Computed values

BaSrCeO4 (Pnma), (001) surface by r2SCAN -> surface energy 0.56 J/m2
BiO2 (C2/c) by G0W0 from r²SCAN (with r²SCAN's spin-orbit coupling added) -> theoretical least direct gap by G0W0 with spin-orbit coupling 2.62 eV, theoretical excess of the least direct gap over the band gap by G0W0 with spin-orbit coupling 0.10 eV
Pd$_2$PtSi (Pnma) by r2SCAN -> volume 14.6 Å³/atom
Mn$_5$Si$_2$(110) (P4$_1$2$_1$2) by r2SCAN (remark: on (110), next to Mn) -> barrier to splitting adsorbed NH3 in r2SCAN 1.13 eV, barrier to splitting gaseous NH3 in r2SCAN 0.13 eV, energy of NH3's fragments side by side in r2SCAN -1.00 eV, transition-state energy for splitting NH3 in r2SCAN 0.13 eV
Ga2GeTe2 (P-3m1) by r²SCAN+rVV10 -> shear modulus 20 GPa, Young's modulus 50 GPa
CaGdGaHfO$_6$ (Pc) by r2SCAN -> theoretical band gap 4.82 eV
Cu$_2$CdSiO$_4$ (I-42m) by HSE06 -> theoretical band gap 0.50 eV
NbCuAg (P4/nmm) by r2SCAN -> volume 15.7 Å³/atom
CeNi$_3$(10-11) (P6$_3$/mmc), non-spin-polarized by r²SCAN+rVV10 -> surface energy 1.92 J/m2
HfFeAl (Cmcm) by r2SCAN -> formation energy -0.38 eV/atom
MgHgTe2 (R-3m) by r²SCAN+rVV10 -> net magnetic moment 0.00 μB/atom
molybdenum trioxide (MoO$_3$) (P2$_1$3) by r2SCAN -> mean surface energy of the equilibrium shape 0.14 J/m², share of the equilibrium shape on its main form of face 87 %, flatness of the equilibrium shape 1, elongation of the equilibrium shape 1, formation energy of a 5 nm particle -1.984 eV per atom
Hf$_3$Zr$_4$Pd$_4$ (P4/nmm) by PBEsol -> density 10.59 g/cm³, energy above competing phases 15 meV/atom, states at Fermi level 0.60 per eV per atom
Cu$_2$B$_2$O$_3$I$_2$ (P321) by r2SCAN -> formation energy -1.46 eV/atom
BeB2C2 (Pmmn) by r2SCAN -> volume 7.8 Å³/atom
La$_2$Mn$_3$O$_9$ (P-3c1) by r2SCAN -> bulk modulus 199 GPa
Li$_6$Cu$_7$ (R-3m) by r2SCAN -> density 4.54 g/cm³, energy above competing phases -5 meV/atom, cohesive energy 2.86 eV/atom, states at Fermi level 0.32 per eV per atom
zirconium monogermanide (ZrGe) (Pnma), (210) surface by r2SCAN -> surface energy 1.21 J/m2
yttrium dichloride (YCl$_2$) (P6$_3$/mmc) by r²SCAN+D4 -> shear modulus 14 GPa, Young's modulus 35 GPa
YAgO$_2$(01-12) (R-3m) by r2SCAN -> ionization energy 5.19 eV
Ba$_4$Sr$_{12}$LaAsS$_{16}$ (I4/mmm), non-spin-polarized by r²SCAN+rVV10 -> theoretical least direct gap 0.59 eV
ZnGa2SiAs4 (I-42m), (102) surface by r²SCAN+rVV10 -> ionization energy 5.22 eV
W$_2$SiS$_6$ (P2) by an optimally tuned hybrid with spin-orbit coupling -> theoretical band gap 2.16 eV
KSc$_4$B$_6$O$_2$ (P-3m1) by r2SCAN -> share of the equilibrium shape on its main form of face 75 %, elongation of the equilibrium shape 1
aluminum phosphide (AlP) (Pbca) by r²SCAN+rVV10 -> formation energy -0.65 eV/atom; vs observed: AlP (F-43m): formation enthalpy -166.5 kJ/mol (single crystal, 298 K)
MoRe2As7 (Cmce) by r²SCAN+rVV10 -> density 9.77 g/cm³, energy above competing phases -55 meV/atom, cohesive energy 4.56 eV/atom
copper(II) chromate (CuCrO$_4$) (P2$_1$), (111) surface by r²SCAN+U+rVV10 -> surface energy 0.59 J/m2
Ba$_2$Al$_2$SnGeN$_6$ (P2$_1$) by HSE06 -> theoretical least direct gap 2.79 eV, theoretical band gap with spin-orbit coupling 2.61 eV, density 5.74 g/cm³, energy above competing phases 98 meV/atom
Hf2TaSe6 (P-31m) by r²SCAN+rVV10 -> exfoliation energy 21.3 meV/Å²
chalcopyrite magnesium germanium phosphide by r2SCAN -> density 2.99 g/cm³, energy above competing phases 5 meV/atom, cohesive energy 3.50 eV/atom; vs observed: MgGeP2 (sphalerite, F-43m): density 2.92 g/cm³ (298 K, X-ray)
Cu$_2$FeGaO$_4$ (P2/m) by r2SCAN -> overpotential of oxygen evolution 0.50 V, free energy of the step from OH to O 1.47 eV, free energy of adsorbed OH 0.95 eV, distance from 1.6 eV of the free energy of the step from OH to O 0.13 eV
FeNi$_2$ (P-3m1) by r2SCAN -> volume 10.9 Å³/atom